DFT results

Crystal & Symmetry & Method & Result \\
\hline
monoclinic K$_2$B$_{12}$F$_{12}$·2H$_2$O & No. 14 & r²SCAN+SOC & magnitude of the valence-band spin splitting 0.00 meV; valence-band linear Rashba/Dresselhaus spin-splitting coefficient 0.00 eV Å; conduction-electron spin splitting 0.00 meV; coefficient α of the linear-in-k spin splitting in the conduction band 0.00 eV Å \\
Ti3Zn3C & Fd-3m & r2SCAN meta-GGA & G 98.1 GPa; elastic modulus (E) 239 GPa; Poisson's coefficient ν 0.22; volumetric mass density 6.15 g cm⁻³; inverse volume compressibility 141 GPa; universal anisotropy index A^U 0.00 \\